r2SCAN predicts that As2 Ba1 O11 Ta2 (space group R-3m) (under biaxial strain of +2.4% in the (11-20) plane, other dimensions fixed) (remark: doubtful: two programs disagree under PBEsol) has a distance from oxygen to the closest atom in its first coordination shell of 1.653 angstrom.

HSE06 gives Ba2 Ir1 Ni1 O6 (space group Fm-3m) (under biaxial strain of +3% in the (001) plane, other dimensions fixed) (remark: doubtful: two programs disagree under PBEsol) a distance from oxygen to the closest atom in its first coordination shell of 1.931 angstrom and a longest center-to-vertex distance in the O coordination polyhedron of 2.192 angstrom.